Computed values

* amorphous mixed oxide of indium, gallium and zinc in the atomic proportions 1:2:1, Ga atom (bonded to 5 O at 1.90 to 2.02 Å), quenched sample no. 4, free of defects: HSE06 on r2SCAN geometries (remark: such values missed their lab check; a learned potential made the glass) quadrupole coupling C_Q of ⁷¹Ga -14.4 MHz
* hydroxylated monoclinic ZrO2(-111) surface (4.5 bridging OH/nm²), C atom (in C5H7O2; bonded to H and 2 C) of reacted acetylacetone (enol) (split into C5H7O2 (on Zr) and H (on O)), areal coverage of 0.75 per square nanometer: r2SCAN+rVV10 (remark: other products may be lower) bond length C-H 1.08 Å, bond length C-C 1.40 Å, height above the adsorbate-free surface's top heavy atom 2.1 Å
* gaseous ZnEt(OtBu)⁻, doublet, anion of: (tert-butoxo)(ethyl)zinc: ωB97X-D3(BJ) (remark: the ion is at best metastable) Zn-C distance (center to ligand) 2.040 Å, Zn-O distance 1.917 Å, C-Zn-O angle 116 degrees
* As_Si in MoSi2(112) (tetragonal phase, Si termination, depth 4.4 Å): rev-vdW-DF2 (remark: this method missed its lab check on pure metals) substitution energy (As taken from gaseous AsH3 minus 3/2 H2, Si returned to solid Si) -0.22 eV
* aqueous conversion of [Ru(C2HO4)(H2O)5]²⁺ (octahedral, doublet, ligand bound by 1 carboxyl O, protonated at carboxyl O) to [Ru(C2HO4)(H2O)4]²⁺ (octahedral, doublet, ligand bound by 2 carboxyl O, protonated at carboxyl O), balanced by liquid water; ligand, in any protonation state: oxalate: LC-ωPBE-D3(BJ)/SMD//B3LYP-D4 with no outer waters (remark: not checked against measurements) standard Gibbs energy change at 25 °C -2.7 kJ/mol
* gas-phase reaction AsBr3 → AsBr2 + Br: a collision-limit estimate on PBE0-D3(BJ) (remark: not checked against measurements) log10 of an upper bound on the high-pressure rate constant in s⁻¹ (200 °C) -10.4, log10 of an upper bound on the high-pressure rate constant in s⁻¹ (300 °C) -5.6, log10 of an upper bound on the high-pressure rate constant in s⁻¹ (400 °C) -2.3
* rupture of the Si–N bond of SiF3-NHSiH3 (a molecular model of silicon nitride) by the OH⁻ anion together with the N(CH3)4⁺ cation in water, associative reaction path, 1 M etchant as a preformed complex, 3 added explicit waters: ωB97M-V/SMD//B3LYP-D4 (remark: this method missed its lab check; ωB97M-V's Si-N barriers are far below those from measured etch rates) Gibbs energy barrier at 25 °C (largest rise from the reactants or any minimum reached first) 63.3 kJ/mol, log10 of the Eyring rate per bond in s⁻¹ (25 °C, 1 mol/L of preassociated etchant) 1.7
* entrance-channel complex of the gas-phase ScCl3 + CH3OH → Sc(CH3O)Cl2 + HCl protolysis, 2S+1 = 1: PW6B95-D3(BJ)//ωB97X-D3(BJ) (remark: not checked against measurements) enthalpy at 298 K relative to the separated reactants -131.2 kJ/mol